Q: What does DD-r²SCAN give for substitutional Ti (Ti_C) in C (Fd-3m) (net spin 1 μB at charge +1 and 0 μB at charge 0)?
A: The transition level above valence band (+1/0) is 0.18 eV and the transition level below conduction band (+1/0) is 5.40 eV.

Task: estimate the r²SCAN result for B on Si's site next to Cl on C's site in 4H-SiC (P63mc) (in its lowest form at each charge) (remark: not checked against measurements).
Answer: transition level above valence band (+2/+1) 1.69 eV, pressure coefficient of the transition level's height above the valence band (+2/+1) 5 meV/GPa and pressure coefficient of the transition level's depth below the conduction band (+2/+1) -2 meV/GPa

Q: What does HISS give for the N-Ta pair (N_O–Ta_Hf) in monoclinic HfO2 (P2_1/c) (on the O site with 4 Hf neighbours at a mean 2.20 Å, net spin 1 μB at charge -1 and 2 μB at charge -2) (remark: the pair isn't bound at some charges; this method missed its lab check)?
A: The transition level above valence band (-1/-2) is 6.22 eV and the transition level below conduction band (-1/-2) is 0.35 eV.